Computed values

crystal & space group & case & method & result \\
\hline
orthorhombic intermetallic TiPtNi$_2$ & Cmcm & - & DFT-r2SCAN & density of states N(E) averaged over approximately E$_F$ ± 0.2 eV 0.279 states/eV per atom \\
rhombohedral yttrium germanide Y$_2$Ge & R$\bar{3}$m & - & DFT-r2SCAN & density of states N(E) averaged over approximately E$_F$ ± 0.2 eV 0.794 states/eV per atom; average v$_F$ 2.737 10⁵ m/s \\
tetragonal intermetallic Zr$_2$Co & I4/mcm & - & LDA (VWN) & density of states N(E) averaged over approximately E$_F$ ± 0.2 eV 1.165 states/eV per atom \\
hexagonal tin iron germanide SnFe$_3$Ge$_2$ & P6/mmm & -1.5% uniaxial strain along [11-20] & HISS & density of states N(E) averaged over approximately E$_F$ ± 0.2 eV 0.257 states/eV per atom; electron spin polarization in an energy window around E$_F$ 4.91 %; largest atomic spin magnetic moment 2.945 μ_B; elastic strain energy 2.367 meV atom⁻¹; σ (uniaxial, tension positive) -3.222 GPa \\
Pt3InSb & P-6m2 & on the lattice of Ni3InSb & DFT-r2SCAN & density of states N(E) averaged over approximately E$_F$ ± 0.2 eV 0.288 states/eV per atom \\
V4N2PAs & P-6m2 & - & TM & density of states N(E) averaged over approximately E$_F$ ± 0.2 eV 0.681 states/eV per atom \\
trigonal MoVSe$_2$Te$_2$ & P3m1 & - & LDA+SOC & density of states N(E) averaged over approximately E$_F$ ± 0.2 eV 0.335 states/eV per atom; largest atomic spin magnetic moment 0.731 μ_B; largest absolute orbital contribution to an atom's magnetic moment 0.001 μ_B \\
tetragonal LiBaAgVSe$_4$ & I$\bar{4}$ & - & DFT-PBEsol & density of states N(E) averaged over approximately E$_F$ ± 0.2 eV 0.431 states/eV per atom; electron spin polarization in an energy window around E$_F$ 99.93 %; Hill shear modulus 13.12 GPa; isotropic Young's modulus in the Voigt–Reuss–Hill (VRH) scheme 35.56 GPa; elastic constant C$_{11}$ 65.14 GPa; elastic constant C$_{12}$ 43.06 GPa \\
Hf2MnVPt4 & Cmmm, orthorhombic & with the lattice vectors of Mo2MnVPt4 & AM05 & density of states N(E) averaged over approximately E$_F$ ± 0.2 eV 0.768 states/eV per atom; electron spin polarization in an energy window around E$_F$ -17.17 %; largest atomic spin magnetic moment 2.926 μ_B \\
tetragonal intermetallic Ti$_6$AlSn & P4/mmm & - & DFT-r2SCAN & density of states N(E) averaged over approximately E$_F$ ± 0.2 eV 1.075 states/eV per atom \\
tetragonal intermetallic PrAgGa$_2$Al & I$\bar{4}$m2 & - & PBEsol+SOC & density of states N(E) averaged over approximately E$_F$ ± 0.2 eV 1.702 states/eV per atom; largest atomic spin magnetic moment 1.962 μ_B; largest absolute orbital contribution to an atom's magnetic moment 1.525 μ_B \\
Pd4InGaAl4 & C2/m & -1% uniaxial strain along [001] & DFT-HSE06 & density of states N(E) averaged over approximately E$_F$ ± 0.2 eV 0.215 states/eV per atom; elastic strain energy 0.773 meV atom⁻¹; σ (uniaxial, tension positive) -1.491 GPa \\